Simulation summary

With CCSD(T)//ωB97X-D3(BJ), we obtain for gaseous PN (name: phosphorus mononitride) a VIE of 11.85 eV.

With r²SCAN-D4//ωB97X-D3(BJ), we obtain for gaseous Ti(OMe)2 (name: dimethoxotitanium) (remark: not checked against measurements) a VIE of 6.54 eV, an adiabatic ionization energy (AIE) of 6.33 eV, a VEA of 0.28 eV, an electron affinity (adiabatic) of 0.34 eV and a first VDE of the corresponding monoanion of 0.34 eV.